{"formula": "MoO2Cl2 adsorbed on bare Ru(10-10)", "case": "coverage 1.09 per nm², intact", "xc": "rev-vdW-DF2", "remark": "at best metastable, as a reacted form is lower in r2SCAN+rVV10", "shortest adsorbate–surface Mo–Ru distance [Å]": 2.55}